Calculated properties

Cs$_{2}$PbZnF$_{6}$ (No. 225) was studied in LDA, where its computed band gap equals 4.0 eV.

Within r2SCAN, BaTi$_{2}$P$_{2}$ (No. 139) is found to have a volume of 22 Å³ per atom.

Mg4Ag3Ga (P4/mmm) was studied in r2SCAN, where its density of states within about 0.2 eV of the Fermi level equals 0.257 states/eV per atom.

Ca$_{2}$InSbO$_{6}$ (No. 12) was studied in MACE-MPA-0 (machine-learned potential), where its shear modulus (Hill average) equals 63.08 GPa, its Young's modulus (Hill average) equals 163.9 GPa, its Poisson's ratio (Hill average) equals 0.299, its longitudinal speed of sound in a polycrystal equals 6.494 km/s, its transverse speed of sound in a polycrystal equals 3.476 km/s and its elastic Debye temperature equals 489.9 K.

Sr$_{2}$AgGa (No. 38) was studied in r2SCAN, where its density equals 4.630 g/cm³, its mean distance to the nearest neighbour equals 2.978 Å, its lattice constant a equals 4.707 Å, its lattice constant b equals 4.703 Å, its lattice constant c equals 11.43 Å and its mean distance from the Ga site to its 2 nearest neighbours equals 2.681 Å.

KTlLi$_{3}$I$_{5}$ (No. 8) was studied in PBEsol, where its mean electronic relative permittivity equals 4.125 and its long-wavelength refractive index (mean over directions) equals 2.031.

TaTiRu$_{3}$Co$_{3}$ (No. 99) was studied in TM, where its density of states within about 0.2 eV of the Fermi level equals 1.159 states/eV per atom.

GaAl3PAs3 (Cm) (-1% biaxial strain in the (010) plane) was studied in r2SCAN, where its longest distance from P to its first shell of neighbours equals 2.395 Å and its strain normal to the (010) plane equals 0.593 %.